Calculated properties

r²SCAN predicts that CsRbGeBr2Cl2 (space group I4mm) (remark: doubtful: the cell and its end members may not have kept one structure) has a mixing energy relative to CsRbGeBr4 and CsRbGeCl4 in the I4mm structure of 21.20 meV per atom.
SCAN gives CsRbGeBrCl3 (space group Imm2) (remark: doubtful: it includes the strain energy of another functional's geometry) a mixing energy relative to CsRbGeBr4 and CsRbGeCl4 in the I4mm structure of 14.62 meV per atom.